Simulation summary

- NaZnCdGaO₄ (I-4): LDA (VWN) (remark: doubtful: it includes the strain energy of another functional's geometry) mixing energy relative to NaCd₂GaO₄ and NaZn₂GaO₄ in the I-42m structure -6.889 meV atom⁻¹